Simulation summary

Hf2Sn2S3Se5 [Pm], neutral V_S (site 2 of 3), 24-atom simulation cell, with respect to the elemental phases / PET-OMat-S+D3(BJ) (machine-learned potential) / E_f: 1.94 eV
CrB-type YbSi [Cmcm], neutral V_Yb, in the ytterbium-rich limit, using a cell of 32 atoms / PET-OMat-S (machine-learned potential) / E_f: 3.12 eV